Computed values

According to r2SCAN with HSE06 band edges, a H interstitial defect in half-Heusler ScPdSb (in the growth regime where the defect forms most readily) has an E<sub>form</sub> at the VBM (q = +1) of 1.92 eV, an E<sub>form</sub> at the VBM (q = 0) of 1.94 eV and an E<sub>form</sub> at the VBM (q = -1) of 1.96 eV. According to r2SCAN, Heusler Cu<sub>2</sub>TiIn(100) (No. 225) (2 Cu termination above TiIn and, on the other side, TiIn termination above 2 Cu) has an average surface formation energy of 1.78 J/m² and a mean tensile surface stress τ (in-plane average) of 2.8 N/m.